Calculated properties

| Crystal | Symmetry | Functional | Remark | Energy of mixing from Mg2Co2Si and Mg2Rh2Si in the P4/mbm structure [meV/atom] |
|---|---|---|---|---|
| Rh3CoMg4Si2 | Amm2, No. 38 | DFT-LDA | doubtful: it includes the strain energy of another functional's geometry | 7.797 |